In2Sn3F8 (C2/c, #15) | r2SCAN+rVV10 shifted to the HSE06 gap | direct optical absorption onset E_onset at 1 μm⁻¹ 3.54 eV | theoretical offset of the absorption onset above the band gap 0.12 eV | direct optical absorption onset E_onset at 10 μm⁻¹ 3.95 eV | optical absorption coefficient for vertical transitions at a wavelength of 589 nm 0.00 per μm | theoretical maximum power conversion efficiency of a 0.5 μm thick solar cell from direct absorption 1.0 %
C8H24La2O20P4 (P-1, #2) | r2SCAN+rVV10 shifted to the HSE06 gap | direct optical absorption onset E_onset at 1 μm⁻¹ 5.35 eV | theoretical offset of the absorption onset above the band gap 0.01 eV | direct optical absorption onset E_onset at 10 μm⁻¹ 5.35 eV | optical absorption coefficient for vertical transitions at a wavelength of 589 nm 0.00 per μm | theoretical maximum power conversion efficiency of a 0.5 μm thick solar cell from direct absorption 0.0 %
Li3GaSiO5 (Pna2_1, #33) | r2SCAN shifted to the HSE06 gap | direct optical absorption onset E_onset at 1 μm⁻¹ 6.24 eV | theoretical offset of the absorption onset above the band gap 0.51 eV | direct optical absorption onset E_onset at 10 μm⁻¹ 6.88 eV | optical absorption coefficient for vertical transitions at a wavelength of 589 nm 0.00 per μm | theoretical maximum power conversion efficiency of a 0.5 μm thick solar cell from direct absorption 0.0 %
Ba2CoSi2O7 (C2/c, #15) | r2SCAN+U shifted to the HSE06 gap | direct optical absorption onset E_onset at 1 μm⁻¹ 4.80 eV | theoretical offset of the absorption onset above the band gap 0.06 eV | direct optical absorption onset E_onset at 10 μm⁻¹ 6.55 eV | optical absorption coefficient for vertical transitions at a wavelength of 589 nm 0.00 per μm | theoretical maximum power conversion efficiency of a 0.5 μm thick solar cell from direct absorption 0.0 %
Na2TlPuBr6 (R3, #146) | r2SCAN+rVV10 shifted to the HSE06 gap | direct optical absorption onset E_onset at 1 μm⁻¹ 4.58 eV | theoretical offset of the absorption onset above the band gap 1.28 eV | direct optical absorption onset E_onset at 10 μm⁻¹ 5.74 eV | optical absorption coefficient for vertical transitions at a wavelength of 589 nm 0.00 per μm | theoretical maximum power conversion efficiency of a 0.5 μm thick solar cell from direct absorption 0.5 %
ZnICl (Cmmm, #65) | r2SCAN+rVV10 shifted to the HSE06 gap | direct optical absorption onset E_onset at 1 μm⁻¹ 4.52 eV | theoretical offset of the absorption onset above the band gap 0.31 eV | direct optical absorption onset E_onset at 10 μm⁻¹ 5.15 eV | optical absorption coefficient for vertical transitions at a wavelength of 589 nm 0.00 per μm | theoretical maximum power conversion efficiency of a 0.5 μm thick solar cell from direct absorption 0.0 %
K3Ca2PaSe6 (C2/m) | r2SCAN+rVV10 shifted to the HSE06 gap | direct optical absorption onset E_onset at 1 μm⁻¹ 3.11 eV | theoretical offset of the absorption onset above the band gap 0.02 eV | direct optical absorption onset E_onset at 10 μm⁻¹ 3.38 eV | optical absorption coefficient for vertical transitions at a wavelength of 589 nm 0.00 per μm | theoretical maximum power conversion efficiency of a 0.5 μm thick solar cell from direct absorption 3.0 %
C10H8CaF4O6 (C2/c, #15) | r2SCAN+rVV10 shifted to the HSE06 gap | direct optical absorption onset E_onset at 1 μm⁻¹ 4.49 eV | theoretical offset of the absorption onset above the band gap 0.00 eV | direct optical absorption onset E_onset at 10 μm⁻¹ 4.57 eV | optical absorption coefficient for vertical transitions at a wavelength of 589 nm 0.00 per μm | theoretical maximum power conversion efficiency of a 0.5 μm thick solar cell from direct absorption 0.0 %